Calculated properties

When the cobalt interstitial in zircon-type HfSiO4 (growth conditions chosen to minimise the dopant's formation energy, Co chemical potential 0 eV referenced to the element) is calculated with r2SCAN with HSE06 band edges (remark: a lower state may be missing; not checked against measurements), the formation energy with Fermi level in mid gap is 3.23 eV.
We ran r2SCAN+rVV10 with HSE06 band edges on a potassium-for-gallium substitution in tetragonal AlGaSb2 [P-4m2] (atomically ordered alloy, each species in equilibrium with its pure elemental phase) (remark: not converged with the cell's size; not checked against measurements) and found that its formation energy with Fermi level in mid gap is 2.26 eV and its most stable charge with Fermi level in mid gap is 0.00 e.
We ran r2SCAN with HSE06 band edges on a tin-for-gallium substitution in cubic AlGa7As8 [F-43m] (atomically ordered alloy, substitution at the 4a Wyckoff site, 4 neighbouring As atoms, average site–As distance 2.46 Å, atoms exchanged with the pure elements) (remark: not checked against measurements) and found that its formation energy with Fermi level in mid gap is 1.00 eV and its most stable charge with Fermi level in mid gap is 1 e.